Computed values

Task: estimate the PBE0-D3(BJ) result for gaseous SnF2Cl2.
Answer: coordination bond length Sn-F, central atom to ligand 1.889 Å, coordination bond length Sn-Cl, central atom to ligand 2.273 Å, q_IAO of the central Sn 1.77 e and atoms-in-molecules (AIM) charge of the central Sn atom 2.39 e